First-principles data

Q: What does r²SCAN and r²SCAN+rVV10 give for TiO7I2 (Cmc2_1, No. 36)?
A: The high-frequency dielectric constant is 4.58, the ionic dielectric constant is 11.3, the refractive index n is 2.14, the n_max − n_min is 0.312, the sub-gap reflectivity R is 0.132 and the clamped-ion polarisability is 19.1 Å³ per formula unit.

Task: estimate the HSE06 result for MnSe2O6 (P2_1/c, No. 14).
Answer: high-frequency dielectric constant 4.31, refractive index n 2.08, n_max − n_min 0.221, sub-gap reflectivity R 0.123 and clamped-ion polarisability 15.8 Å³ per formula unit